Calculated properties

Cd2Zn3S3Se2 [R3m] by r2SCAN meta-GGA => crystallographic density Dx 4.872 g/cc, nearest-neighbor distance averaged over all atoms 2.422 Å, unit-cell edge length a 3.991 Å, unit-cell edge length c 50.05 Å, average distance from the Cd site to its 4 nearest neighbors 2.570 Å
Ag5Au [Pmmm] by r2SCAN meta-GGA => crystallographic density Dx 11.77 g/cc, nearest-neighbor distance averaged over all atoms 2.868 Å, unit-cell edge length a 2.868 Å, unit-cell edge length b 4.146 Å, unit-cell edge length c 8.732 Å, average distance from the Au site to its 12 nearest neighbors 2.908 Å
Cs4OCl2 [I4/mmm] by DFT (PBEsol) => crystallographic density Dx 3.704 g/cc, nearest-neighbor distance averaged over all atoms 2.993 Å, unit-cell edge length a 5.685 Å, unit-cell edge length c 17.16 Å, d_avg (Cs site to first-shell neighbours) 2.806 Å
MnGa2O4 [P-3m1] by rVV10 (remark: not the ground state) => crystallographic density Dx 5.125 g/cc, nearest-neighbor distance averaged over all atoms 1.927 Å, unit-cell edge length a 3.219 Å, unit-cell edge length c 9.329 Å, average distance from the Mn site to its 6 nearest neighbors 2.156 Å
W3Cu [Immm] by r2SCAN meta-GGA => crystallographic density Dx 16.97 g/cc, nearest-neighbor distance averaged over all atoms 2.657 Å, unit-cell edge length a 3.252 Å, unit-cell edge length b 4.345 Å, unit-cell edge length c 8.519 Å, average distance from the Cu site to its 14 nearest neighbors 2.876 Å
BaHfBi2O8 [C2/m] by r2SCAN meta-GGA => crystallographic density Dx 7.476 g/cc, nearest-neighbor distance averaged over all atoms 2.090 Å, unit-cell edge length a 8.009 Å, unit-cell edge length b 6.633 Å, unit-cell edge length c 7.386 Å, lattice angle β of the conventional cell 102.6 degrees
Ru5PdSi4 [P4/mmm] by r2SCAN meta-GGA => crystallographic density Dx 9.399 g/cc, nearest-neighbor distance averaged over all atoms 2.497 Å, unit-cell edge length a 2.888 Å, unit-cell edge length c 15.34 Å, average distance from the Pd site to its 8 nearest neighbors 2.796 Å
TiW3Si8 [Pmmm] by r2SCAN meta-GGA => crystallographic density Dx 8.428 g/cc, nearest-neighbor distance averaged over all atoms 2.613 Å, unit-cell edge length a 3.206 Å, unit-cell edge length b 6.422 Å, unit-cell edge length c 7.885 Å, average distance from the Ti site to its 10 nearest neighbors 2.623 Å
Cu3In3SiSe8 [P-4] by HSE06 hybrid DFT => crystallographic density Dx 5.276 g/cc, nearest-neighbor distance averaged over all atoms 2.431 Å, unit-cell edge length a 5.833 Å, unit-cell edge length c 11.05 Å, average distance from the In site to its 4 nearest neighbors 2.604 Å
Pd2Te2IBr3 [Pm] by r2SCAN+D3(BJ) => crystallographic density Dx 6.283 g/cc, nearest-neighbor distance averaged over all atoms 2.700 Å, unit-cell edge length a 6.832 Å, unit-cell edge length b 3.913 Å, unit-cell edge length c 8.878 Å, lattice angle β of the conventional cell 111.7 degrees
Pd5In [P-6m2] by r2SCAN meta-GGA => crystallographic density Dx 11.19 g/cc, nearest-neighbor distance averaged over all atoms 2.734 Å, unit-cell edge length a 2.910 Å, unit-cell edge length c 13.09 Å, average distance from the Pd site to its 12 nearest neighbors 2.834 Å
Al3N2P [P3m1] by r2SCAN meta-GGA => crystallographic density Dx 2.919 g/cc, nearest-neighbor distance averaged over all atoms 1.965 Å, unit-cell edge length a 3.313 Å, unit-cell edge length c 8.373 Å, average distance from the P site to its 4 nearest neighbors 2.247 Å
Cu2CaSiSe4 [I-42m] by HSE06 hybrid DFT => crystallographic density Dx 4.516 g/cc, nearest-neighbor distance averaged over all atoms 2.400 Å, unit-cell edge length a 6.172 Å, unit-cell edge length c 9.870 Å, average distance from the Ca site to its 4 nearest neighbors 2.876 Å
ZrOsIrAl [F-43m] by r2SCAN meta-GGA => crystallographic density Dx 13.28 g/cc, nearest-neighbor distance averaged over all atoms 2.729 Å, unit-cell edge length a 6.303 Å, average distance from the Zr site to its 8 nearest neighbors 2.729 Å
Bi3GaSe6 [R3m] by r2SCAN+D3(BJ) => crystallographic density Dx 7.184 g/cc, nearest-neighbor distance averaged over all atoms 2.802 Å, unit-cell edge length a 4.025 Å, unit-cell edge length c 57.84 Å, average distance from the Ga site to its 6 nearest neighbors 2.718 Å
In2Al3As4Bi [R3m] by r2SCAN meta-GGA => crystallographic density Dx 5.077 g/cc, nearest-neighbor distance averaged over all atoms 2.516 Å, unit-cell edge length a 4.232 Å, unit-cell edge length c 51.83 Å, average distance from the Bi site to its 4 nearest neighbors 2.715 Å